r²SCAN predicts that the scandium hafnium arsenide Sc₃Hf₅As₈ (space group R-3m) has an EFG tensor eigenvalue V_zz for Sc of -0.35 ×10²¹ V/m², a Sc-site field-gradient asymmetry parameter of 0.51, a magnitude of the Sc quadrupole coupling constant of 1.85 MHz and a highest zero-field quadrupole resonance frequency of the Sc nuclei of 0.385 MHz.
r2SCAN+U predicts that CsCrTiF6 (space group C2) has an EFG tensor eigenvalue V_zz for Cr of -5.43 ×10²¹ V/m², a Cr-site field-gradient asymmetry parameter of 0.03, a magnitude of the Cr quadrupole coupling constant of 19.7 MHz, a highest zero-field quadrupole resonance frequency of the Cr nuclei of 9.85 MHz, an EFG tensor eigenvalue V_zz for Ti of 3.46 ×10²¹ V/m² and a Ti-site field-gradient asymmetry parameter of 0.22.
r2SCAN+rVV10 gives the calcium yttrium magnesium telluride Ca₃Y₃MgTe₈ (space group R-3m) an EFG tensor eigenvalue V_zz for Mg of -0.09 ×10²¹ V/m², a Mg-site field-gradient asymmetry parameter of 0.00, a magnitude of the Mg quadrupole coupling constant of 0.422 MHz and a highest zero-field quadrupole resonance frequency of the Mg nuclei of 0.127 MHz.
r²SCAN predicts that the lanthanum copper carbide LaCuC (space group C2/m) has an EFG tensor eigenvalue V_zz for La of -11.6 ×10²¹ V/m², a La-site field-gradient asymmetry parameter of 0.43, a magnitude of the La quadrupole coupling constant of 57.9 MHz, a highest zero-field quadrupole resonance frequency of the La nuclei of 12.2 MHz, an EFG tensor eigenvalue V_zz for Cu of 5.63 ×10²¹ V/m² and a Cu-site field-gradient asymmetry parameter of 0.37.
r2SCAN+U predicts that Ba2Ti2O5 (space group Pmmm) has an EFG tensor eigenvalue V_zz for Ba of -6.11 ×10²¹ V/m², a Ba-site field-gradient asymmetry parameter of 0.08, a magnitude of the Ba quadrupole coupling constant of 34.9 MHz and a highest zero-field quadrupole resonance frequency of the Ba nuclei of 17.5 MHz.
r²SCAN predicts that ZrTaRu2 (space group P4/mmm) has an EFG tensor eigenvalue V_zz for Zr of 2.04 ×10²¹ V/m², a Zr-site field-gradient asymmetry parameter of 0.00, a magnitude of the Zr quadrupole coupling constant of 8.67 MHz, a highest zero-field quadrupole resonance frequency of the Zr nuclei of 2.60 MHz, an EFG tensor eigenvalue V_zz for Ta of -1.69 ×10²¹ V/m² and a Ta-site field-gradient asymmetry parameter of 0.00.
r2SCAN+rVV10 predicts that La₃SbAs (space group Pnma) has an EFG tensor eigenvalue V_zz for Sb of 4.40 ×10²¹ V/m², a Sb-site field-gradient asymmetry parameter of 0.49, a magnitude of the Sb quadrupole coupling constant of 57.8 MHz, a highest zero-field quadrupole resonance frequency of the Sb nuclei of 16.6 MHz, an EFG tensor eigenvalue V_zz for As of 4.32 ×10²¹ V/m² and an As-site field-gradient asymmetry parameter of 0.13.
r²SCAN predicts that the Pd-Cu-Ga compound Pd₃CuGa (space group Cmcm) has an EFG tensor eigenvalue V_zz for Cu of -1.09 ×10²¹ V/m², a Cu-site field-gradient asymmetry parameter of 0.01, a magnitude of the Cu quadrupole coupling constant of 5.82 MHz, a highest zero-field quadrupole resonance frequency of the Cu nuclei of 2.91 MHz, an EFG tensor eigenvalue V_zz for Ga of -0.67 ×10²¹ V/m² and a Ga-site field-gradient asymmetry parameter of 0.08.
r²SCAN predicts that the nickel platinum germanide Ni₅Pt₆Ge (space group Immm) has an EFG tensor eigenvalue V_zz for Ge of -2.52 ×10²¹ V/m², a Ge-site field-gradient asymmetry parameter of 0.39, a magnitude of the Ge quadrupole coupling constant of 11.9 MHz and a highest zero-field quadrupole resonance frequency of the Ge nuclei of 1.96 MHz.
r2SCAN+rVV10 gives AuSbS₂ (space group R-3m) an EFG tensor eigenvalue V_zz for Sb of 1.37 ×10²¹ V/m², a Sb-site field-gradient asymmetry parameter of 0.00, a magnitude of the Sb quadrupole coupling constant of 18.0 MHz, a highest zero-field quadrupole resonance frequency of the Sb nuclei of 5.40 MHz, an EFG tensor eigenvalue V_zz for S of 4.21 ×10²¹ V/m² and a S-site field-gradient asymmetry parameter of 0.00.
r²SCAN predicts that the rubidium lead fluoride RbPb₂F₇ (space group Cmmm) has an EFG tensor eigenvalue V_zz for Rb of -3.62 ×10²¹ V/m², a Rb-site field-gradient asymmetry parameter of 0.67, a magnitude of the Rb quadrupole coupling constant of 11.7 MHz, a highest zero-field quadrupole resonance frequency of the Rb nuclei of 6.25 MHz, an EFG tensor eigenvalue V_zz for Pb of 6.13 ×10²¹ V/m² and a Pb-site field-gradient asymmetry parameter of 0.50.
r²SCAN predicts that the V-Ru-Rh compound V₃RuRh₆ (space group P2₁/m) has an EFG tensor eigenvalue V_zz for Ru of -2.89 ×10²¹ V/m², a Ru-site field-gradient asymmetry parameter of 0.67, a magnitude of the Ru quadrupole coupling constant of 32.1 MHz and a highest zero-field quadrupole resonance frequency of the Ru nuclei of 8.98 MHz.
r2SCAN+rVV10 predicts that Mo₂Sb₂O₁₁ (space group R-3m) has an EFG tensor eigenvalue V_zz for Mo of -1.28 ×10²¹ V/m², a Mo-site field-gradient asymmetry parameter of 0.00, a magnitude of the Mo quadrupole coupling constant of 0.681 MHz, a highest zero-field quadrupole resonance frequency of the Mo nuclei of 0.204 MHz, an EFG tensor eigenvalue V_zz for Sb of 3.99 ×10²¹ V/m² and a Sb-site field-gradient asymmetry parameter of 0.00.
r²SCAN gives the iron germanide Fe₇Ge (space group I4/mmm) an EFG tensor eigenvalue V_zz for Ge of 0.70 ×10²¹ V/m², a Ge-site field-gradient asymmetry parameter of 0.00, a magnitude of the Ge quadrupole coupling constant of 3.30 MHz and a highest zero-field quadrupole resonance frequency of the Ge nuclei of 0.550 MHz.
r²SCAN predicts that the barium bismuth scandium oxide Ba₂BiScO₅ (space group Cmc2₁) has an EFG tensor eigenvalue V_zz for Bi of -13.5 ×10²¹ V/m², a Bi-site field-gradient asymmetry parameter of 0.99, a magnitude of the Bi quadrupole coupling constant of 138 MHz, a highest zero-field quadrupole resonance frequency of the Bi nuclei of 21.1 MHz, an EFG tensor eigenvalue V_zz for Sc of -1.54 ×10²¹ V/m² and a Sc-site field-gradient asymmetry parameter of 0.41.
r²SCAN predicts that the yttrium nickel carbide YNiC (space group P4₂/mmc) has an EFG tensor eigenvalue V_zz for Y of -5.04 ×10²¹ V/m², an Y-site field-gradient asymmetry parameter of 0.00, an EFG tensor eigenvalue V_zz for Ni of -4.54 ×10²¹ V/m², a Ni-site field-gradient asymmetry parameter of 0.58, a magnitude of the Ni quadrupole coupling constant of 17.8 MHz and a highest zero-field quadrupole resonance frequency of the Ni nuclei of 9.39 MHz.